DFT results

fluorine-on-oxygen substitutional defect in InGaZnO4 (amorphous, low density, 4.75 g/cm³), first shell of the O site before the defect is introduced: Ga at 1.81 Å, In at 2.05 and 2.21 Å
functional: DFT-HSE06
remark: a learned potential made the glass; not checked against measurements; one site in one model; may include the glass's own relaxation
transition level below conduction band (+1/-1): -0.27 eV